Computed values

Formula & Space group & Method & Result \\
\hline
GaIr$_{5}$Ti$_{4}$ & #123 & r²SCAN & reflectivity (450 nm) 54 %; reflectivity (550 nm) 56 %; reflectivity (633 nm) 53 %; reflectivity (650 nm) 52 % \\
MgNiRuAl & F-43m & r²SCAN & volume per atom 13.2 Å³ per atom \\
InPd$_{3}$Sb$_{2}$ & #63 & r²SCAN & elastic tensor component C$_{11}$ 149 GPa; elastic tensor component C$_{12}$ 102 GPa; elastic tensor component C$_{13}$ 98.4 GPa; elastic tensor component C$_{22}$ 141 GPa; elastic tensor component C$_{23}$ 97.4 GPa; elastic tensor component C$_{33}$ 151 GPa \\
Zn$_{3}$TiSc$_{2}$ & #123 & r²SCAN & mean Bader charge on scandium atoms 1.44 e; mean Bader charge on titanium atoms 1.03 e; mean Bader charge on zinc atoms -1.30 e \\
Ga$_{2}$Mg$_{3}$Sr$_{2}$ & #12 & r²SCAN & ε″ (interband, 3 eV) 7.6; ε″ (interband, 5 eV) 3.1 \\
CuCrW2O8 & C2/c & r²SCAN+U & electron effective mass in a direction tilted 13 degrees from the perpendicular to the ab plane 1.9 m_0; m$_{e}$* at 13° from a 4.0 m_0; effective mass of electrons along the crystallographic b axis 6.5 m_0 \\
TiRhZn & P-3m1 & r²SCAN & real part of the dielectric function at 633 nm -1.9; imaginary part of the dielectric function at 633 nm 21 \\
LiScOSe & I-4m2 & r²SCAN & density-of-states mass of conduction electrons 2.2 m_0; N$_{C}$ (300 K) 8.4e+19 per cm³; splitting between the lowest and second-lowest conduction bands 0.12 eV; effective hole mass 0.64 m_0; density of states effective mass of holes 3.2 m_0; effective valence band density of states (300 K) 1.4e+20 per cm³ \\
Sr2Pb2ErCu3O8 & P4/mmm & r²SCAN & calculated density 7.88 g/cc \\
Ni$_{3}$Y$_{2}$Ge & #166 & r²SCAN & E$_{form}$ -0.50 eV/atom \\
RbNaB$_{2}$F$_{8}$ & #166 & r²SCAN & avg. Bader vol. (Rb) 24.6 Å^3; avg. Bader vol. (Na) 8.6 Å^3; avg. Bader vol. (B) 1.0 Å^3; avg. Bader vol. (F) 14.7 Å^3 \\
Ba$_{5}$O$_{14}$P$_{3}$ & #176 & r²SCAN & ratio of bulk modulus to shear modulus 2.55; longitudinal wave speed c$_{L}$ 4.74 km s⁻¹; transverse speed of sound 2.40 km s⁻¹; average sound velocity 2.69 km s⁻¹; θ$_{Debye}$ 319 K; theoretical minimum κ$_{L}$ 0.84 W m⁻¹ K⁻¹ \\